First-principles data

When Ge₅Si₃ in P3m1, no. 156 is calculated with DFT (PBE), the lattice parameter a is 3.987 angstrom, the lattice parameter c is 13.08 angstrom, the density is 4.127 g/cm3, the average distance from each atom to its closest neighbor is 2.423 angstrom, the shortest Si–neighbor distance in the first coordination shell is 2.358 angstrom and the largest Si–ligand distance in the first coordination shell is 2.450 angstrom.